LiTlRuCl₆ [P312] by DFT-HSE06 => calculated E_gap 1.48 eV
Cs₄CdGe₂O₇ [P1̄] by DFT-r2SCAN => n(Cs 5p) per atom summed over filled states 5.9, centre of gravity of the occupied Cs 5p states with respect to the top of the valence band -7.21 eV, n(Cd 4d) per atom summed over filled states 9.9, centre of gravity of the occupied Cd 4d states with respect to the top of the valence band -7.10 eV, n(Ge 4s) per atom summed over filled states 0.6, centre of gravity of the occupied Ge 4s states with respect to the top of the valence band -6.58 eV
SrAu₃Zn₂ [P6/mmm] by DFT-r2SCAN => mean interband ε″ (800–2500 nm) 36
TiNbP [Pnma] by DFT-r2SCAN => magnitude of the Nb quadrupole coupling constant 15.3 MHz, highest NQR transition frequency for Nb 2.53 MHz, EFG tensor eigenvalue Vzz for P 2.78 ×10²¹ V/m², P-site field-gradient asymmetry parameter 0.25
TlMgPuCl6 [P-31c] by r²SCAN+U => energy above hull (E_hull) 36 meV/atom, mass density 4.04 g/cm^3
ordered In₀.₅Ga₁.₅Sn [Cmcm] by DFT-r2SCAN => ρλ product along the least favorable axis 12.9 ×10⁻¹⁶ Ω m²
CsNdSnS₄ [P2₁/m] by r²SCAN+rVV10 (remark: 4f levels left out) => energy above hull (E_hull) 26 meV/atom, mass density 4.16 g/cm^3, spin-orbit-corrected formation energy per atom -1.459 eV/atom
Mg₃CrN₃ [Cmcm] by DFT-r2SCAN => TN 14 K, mean-field critical temperature 37 K, Curie–Weiss θ -35 K, magnon bandwidth W 19 meV, speed of the fastest magnons 6.4 km s⁻¹, slowest spin-wave velocity vsw 2.0 km s⁻¹
Rb₂Ni₃Se₄ [Fddd] by r²SCAN + SOC => spin splitting ΔEVB 0.00 meV, valence-band spin-splitting strength αv 0.00 eV Å, spin splitting of the conduction band 0.00 meV, SOC-induced spin-splitting parameter α (conduction band) 0.00 eV Å
Mn3Cr2Sb(PO4)6 [P1] by r²SCAN+U => effective mass of electrons 4.90 m₀
GdSI [Pmmn] by r²SCAN+rVV10 => hole effective mass along [001] 0.78 m₀, hole effective mass along [100] 1.4 m₀, hole effective mass along the b axis 1.4 m₀
LaRuGeSi₂ [I4mm] by DFT-r2SCAN => mean Bader basin volume V_Bader of La 20.8 Å3, mean Bader basin volume V_Bader of Ru 21.0 Å3, mean Bader basin volume V_Bader of Ge 19.8 Å3, mean Bader basin volume V_Bader of Si 16.0 Å3